{"compound": "Sc₆FeTe₂ (101̄0) surface", "space_group": "P6̄2m, hexagonal", "method": "r²SCAN", "WF [eV]": 3.23}